First-principles data

At the DFT-PBEsol level, Cu$_7$Al (Fm$\bar{3}$m, no. 225) shows a calculated E$_{gap}$ of 0.00 eV.